HSE06 gives cubic PtCuGaZn (F-43m) a mean atomic volume of 14 A^3/atom.

PBEsol predicts that trigonal Fe2Ni7 (P-31m) has a unit-cell parameter a of 4.269 angstrom, a cell length c of 6.023 angstrom, a density of 9.128 g/cm³ and a mean nearest-neighbour distance of 2.451 angstrom.

PBEsol predicts that cubic ScIrCoSi (F-43m) has a bulk modulus K of 206 GPa.

HSEsol gives WRuCoAl (Pmmm) (remark: without LO-TO splitting) an ω_max(Γ) of 362 cm^-1.

PBEsol gives Sr4IrAg3 (R-3m) a bulk modulus K of 40 GPa.

HSE06 predicts that Zr5NbC5 (C2/m) has a theoretical band gap of 0.0 eV.

PBEsol gives orthorhombic Al2PAs (Pmn21) (uniaxially strained by +2.4% along [010]) a maximum first-shell As–neighbour separation r_max of 2.476 angstrom and a mean transverse strain ε_trans of -0.603 %.

AK13 predicts that rhombohedral Pb2HgZn2Se5 (R3m) has a CBM effective mass of 0.90 mₑ.